Calculated properties

DD-RSH-CAM run on c-BN, point defect Y_B finished: nearest-neighbour Y–N distance, charge state +1 = 1.94 angstrom, displacement of Y from the lattice site in charge state +1 = 0.22 angstrom, nearest-neighbour Y–N distance, charge state 0 = 1.95 angstrom, displacement of Y from the lattice site in charge state 0 = 0.03 angstrom
r²SCAN run on orthorhombic N5Ta3 in Cmcm, no. 63, point defect Y_Ta, 4c Wyckoff site, 6 N neighbors, mean distance 2.08 Å (remark: this charge state isn't settled) finished: nearest-neighbour Y–N distance, charge state +1 = 2.27 angstrom, displacement of Y from the lattice site in charge state +1 = 0.24 angstrom
DD-RSH-CAM run on alpha-N4Si3, point defect Y_Si, 6c Wyckoff site, 4 N neighbors, mean distance 1.74 Å finished: nearest-neighbour Y–N distance, charge state 0 = 2.18 angstrom, displacement of Y from the lattice site in charge state 0 = 1.95 angstrom, nearest-neighbour Y–N distance, charge state -1 = 2.08 angstrom, displacement of Y from the lattice site in charge state -1 = 0.18 angstrom